DFT results

cadmium telluride (CdTe), (110)-oriented film, ~9 Å thick, outermost Te replaced by Se; HSE06@PBE; computed min. direct gap: 1.718 eV
alpha-Sn (space group Fd-3m), (110) surface, 4.7 Å film, hydrogen-capped; DFT-LDA; computed min. direct gap: 1.301 eV [expt.: bulk Sn (α, Fd-3m): band gap = 0.0 eV (0 K)]
Ga₃AsSb₂ (space group No. 36), (1 1 0) face, thickness t = 8.3 Å; r²SCAN; computed min. direct gap: 1.661 eV
chalcopyrite LiInTe₂, (1 1 0) face, thickness t = 9.2 Å; HSE; computed min. direct gap: 2.435 eV [expt.: bulk LiInTe2 (tetragonal, I-42d): band gap = 1.5 eV (direct)]
barium selenide (BaSe₂) (space group No. 15), (0 1 0) face, thickness t = 4.8 Å; r2SCAN+D3(BJ); computed min. direct gap: 1.714 eV
WMo₂S₃Se₃ (space group No. 8); optB86b-vdW; computed min. direct gap: 1.349 eV
AlPO4 (space group I-4); HSE06@PBE; computed min. direct gap: 7.556 eV
indium copper oxide (InCu₃O₂) (space group No. 166), (0001) face, thickness t = 6.5 Å; GGA-PBEsol; computed min. direct gap: 0.893 eV
Cs2PdI6 (space group I4/mmm); HSE06@PBE; computed min. direct gap: 1.469 eV
SiSn (space group P63mc), (10-10) surface, 7.4 Å film, hydrogen-capped; GGA-PBE; computed min. direct gap: 1.048 eV
Si-I, (0 0 1) face, film thickness: 21.8 Å, termination: H; HSE06@PBE; computed min. direct gap: 1.397 eV [expt.: bulk Si (diamond, Fd-3m): smallest direct gap = 3.4 eV (approximate)]
rock salt AgBr, (0 0 1) face, thickness t = 5.8 Å; r²SCAN; computed min. direct gap: 2.555 eV [expt.: bulk AgBr (phase not stated): smallest direct gap = 4.44 eV (4.2 K, exciton peak plus binding energy, optical absorption)]